First-principles data

hydroxylated α-cristobalite SiO2(101) (single silanols, 4.9 OH/nm²), band of the O-H stretch of weakly hydrogen-bonded OH bonded to Si (the lower in wavenumber of 2 such; one mode per cell) at the reacting site before the step Zr-O-H* + HfCl4 → Zr-O-HfCl3* + HCl (earlier: ZrCl4 binds at O-H and loses Cl as HCl, then H2O replaces the grafted group's Cl with OH, releasing HCl (three times)), computational cell 1.6 nm² in area by r2SCAN+rVV10 (remark: such values missed their lab check in r2SCAN+rVV10; rough for a hydrogen-bonded group) -> fundamental frequency in the Morse oscillator model 3490 cm⁻¹